Simulation summary

Crystal; Symmetry; Method; Result
lead yttrium tin sulfide Pb3Y2Sn3S12; Pmc2_1; r²SCAN; "electron occupation of the 5p subshell per tin atom 2.0; electron occupation of the 3p subshell per sulfur atom 4.7; occupied S 3p band center relative to the valence band maximum -2.14 eV"
RbCaIBr2; P4mm; r2SCAN+rVV10; "electron occupation of the 4p subshell per rubidium atom 6.0; occupied Rb 4p band center relative to the valence band maximum -9.69 eV; electron occupation of the 5p subshell per iodine atom 5.7; occupied I 5p band center relative to the valence band maximum -0.77 eV; electron occupation of the 4p subshell per bromine atom 5.8; occupied Br 4p band center relative to the valence band maximum -1.40 eV"
RbYCuBr5; C2/c; r2SCAN+rVV10; "electron occupation of the 4p subshell per rubidium atom 6.0; occupied Rb 4p band center relative to the valence band maximum -10.73 eV; electron occupation of the 4d subshell per yttrium atom 1.7; electron occupation of the 3d subshell per copper atom 9.9; occupied Cu 3d band center relative to the valence band maximum -0.49 eV; electron occupation of the 4p subshell per bromine atom 5.5"
Pd2Cu2Au; C2/m; r²SCAN; "electron occupation of the 4d subshell per palladium atom 9.5; occupied Pd 4d band center relative to the Fermi level -2.54 eV; electron occupation of the 3d subshell per copper atom 9.8; occupied Cu 3d band center relative to the Fermi level -2.26 eV; electron occupation of the 5d subshell per gold atom 9.7; occupied Au 5d band center relative to the Fermi level -4.51 eV"
cadmium gallium chloride CdGaCl3; Pnma; r2SCAN+rVV10; "electron occupation of the 4d subshell per cadmium atom 10; occupied Cd 4d band center relative to the valence band maximum -7.82 eV; electron occupation of the 4s subshell per gallium atom 1.9; occupied Ga 4s band center relative to the valence band maximum -2.71 eV; electron occupation of the 4p subshell per gallium atom 0.9; electron occupation of the 3p subshell per chlorine atom 5.6"
intermetallic CoCu3Ga6; P3m1; r²SCAN; "electron occupation of the 3d subshell per cobalt atom 8.1; occupied Co 3d band center relative to the Fermi level -1.87 eV; electron occupation of the 3d subshell per copper atom 9.7; occupied Cu 3d band center relative to the Fermi level -4.27 eV; electron occupation of the 4s subshell per gallium atom 1.1; occupied Ga 4s band center relative to the Fermi level -7.25 eV"
nickel palladium germanide Ni2PdGe2; Immm; r²SCAN; "electron occupation of the 4p subshell per germanium atom 2.9; occupied Ge 4p band center relative to the Fermi level -4.42 eV"
indium chromium fluoride InCrF6; C2/m; r2SCAN+U+rVV10; "electron occupation of the 2p subshell per fluorine atom 5.6; occupied F 2p band center relative to the valence band maximum -3.52 eV"